Calculated properties

SevenNet-l3i5 (machine-learned potential) predicts that Co₃Zn (space group R-3m, No. 166) has an elastic constant C44 of 52.43 GPa, a Poisson's ratio (Hill average) of 0.347, a longitudinal speed of sound in a polycrystal of 5.388 km/s, a transverse speed of sound in a polycrystal of 2.606 km/s and an elastic Debye temperature of 383.9 K.

r2SCAN+D3(BJ)-ATM gives a neutral antimony monovacancy (V(Sb)) (next to 2 Ca, 2 Hf and 6 Sb) in CaHfAg₂Sb₄ (space group P4mm, No. 99) (32-atom host supercell) a density of states within about 0.4 eV of the Fermi level of 0.338 states/eV per atom.

r2SCAN predicts that AgCu₂Al₂In₂ (space group Amm2, No. 38) has a density of 7.114 g/cm³, a mean distance to the nearest neighbour of 2.690 Å, a lattice constant a of 4.114 Å, a lattice constant b of 4.146 Å, a lattice constant c of 28.38 Å and a mean distance from Al to its 12 nearest neighbours of 2.989 Å.

mBEEF gives the LaZnAsN(11-20) surface (space group R3m, No. 160) (4.0 Å thick film) (remark: doubtful: it includes the strain energy of another functional's geometry) a surface energy of 0.7 J/m².

PBEsol predicts that Sb substituting for As in NpAs (space group Fm-3m) (1 in 16) has a lattice constant a of 5.746 Å, a mean distance from the doped site to its 6 nearest neighbours of 2.961 Å and a change in volume per atom of 1.316 %.

r2SCAN gives a neutral Cd vacancy in SrPbCdO2Cl2 (space group Cm) (28-atom cell, from the pure elements) a formation energy of 4.7 eV.

r2SCAN predicts that a neutral silicon monovacancy (V(Si)) (site 1 of 8) in Zr₃Ti₄NiSi₈ (space group Pm, No. 6) (32-atom host supercell) has a mean outward shift of the defect site's first shell of neighbours of -0.010 Å and a largest shift of a host atom of 0.123 Å.

HSE06 predicts that AuCu₄Zn₄ (space group I4/mmm, No. 139) has a density of states within about 0.4 eV of the Fermi level of 0.234 states/eV per atom.

PBEsol predicts that the NiCu₂Zn₃(110) surface (space group P4/mmm, No. 123) (3.7 Å thick film) has a computed band gap of 0.0 eV.

HSEsol predicts that the BaMg₂AuSi(100) surface (space group I4mm, No. 107) (6.8 Å thick film) has a work function of 3.5 eV.

PBEsol+SOC gives ZrMnGe (space group Pnma, No. 62) a density of states within about 0.4 eV of the Fermi level of 0.824 states/eV per atom, a largest spin moment on one atom of 1.954 μB and a largest orbital moment on one atom, in size of 0.024 μB.

r2SCAN gives Ru₂TaVO₈ (space group Imm2, No. 44) a bulk modulus of 261 GPa.

PBEsol predicts that the Eu₂PI(11-20) surface (space group R-3m, No. 166) (8.5 Å thick film) has a density of states within about 0.2 eV of the Fermi level of 2.458 states/eV per atom, a spin polarisation near the Fermi level of 99.75 % and a largest spin moment on one atom of 6.848 μB.

HISS gives the (110) surface of SrY4In5 (space group P4/mmm) (5.3 Å film) (remark: doubtful: it includes the strain energy of another functional's geometry) a surface energy of 0.8 J/m².

PBEsol predicts that a neutral strontium monovacancy (V(Sr)) (next to 6 Au, 3 Ga and 3 Mg) in Sr₃Mg₂Au₄Ga₂ (space group P-3m1, No. 164) (relative to the pure elements, supercell of 44 atoms) has a formation energy of 2.3 eV.

HSE06 predicts that an iron-on-nickel substitution (Fe(Ni)) in NiAg₂CuO₄ (space group P2/m, No. 10) (1 of 4 replaced) (remark: doubtful) has a substitution energy of -1.4 eV.

OFR2 gives BaNiPdP₄ (space group I-4m2, No. 119) (remark: doubtful) a density of states within about 0.4 eV of the Fermi level of 0.358 states/eV per atom.

MS-PBEl predicts that the (110) surface of RuFeAl2 (space group Fm-3m) (8.3 Å film) has a net magnetic moment of 0.4 μB per atom.

HSE06 gives a neutral Y vacancy (site 2 of 3) in Y5Sc3As8 (space group R-3m) (32-atom cell, from the pure elements) (remark: doubtful: it includes the strain energy of another functional's geometry) a formation energy of 7.2 eV.

PET-OMat-S (machine-learned potential) predicts that Zr4NiCu (space group P4/mcc) (remark: without LO-TO splitting) has a highest zone-center phonon frequency of 222 cm⁻¹.

SevenNet-0 (machine-learned potential) predicts that the RuCo₃(10-10) surface (space group P-3m1, No. 164) (8.9 Å thick film) has a surface energy of 2.3 J/m².

N12 predicts that Sc4CBi2 (space group I4/mmm) has a density of states within about 0.4 eV of the Fermi level of 0.757 states/eV per atom.

PET-OMat-S (machine-learned potential) gives a sheet of InSb₃S₂Te₄ (space group P1, No. 1) (1 ML) (remark: doubtful: it includes the strain energy of another functional's geometry) a formation energy of -0.2 eV per atom.

r2SCAN+rVV10 predicts that CrRh₃ (space group Pm-3m, No. 221) has a net magnetic moment of 0.4 μB per atom.